Computed values

Within DFT (LDA), AuCu4Pd in F-43m is found to have a density of states within about 0.2 eV of the Fermi level of 0.428 states/eV per atom.